Re solute at the Mo(110)∥BLG coincidence-lattice interface, preferred site, 1 solute/1.12 nm², 16:22 surface cells, twisted by 6.2°, graphene strained by -0.1% and -2.6% in plane
functional: r2SCAN+rVV10
remark: an idealized interface, with no sites tried inside the graphene
nearest Mo neighbor distance of the Re solute: 2.69 angstrom
net atomic charge of the Re solute (Bader): -0.80 e
Hirshfeld magnetic moment of the Re solute: 0.00 μB
Voronoi atomic volume of segregated Re: 15.3 Å^3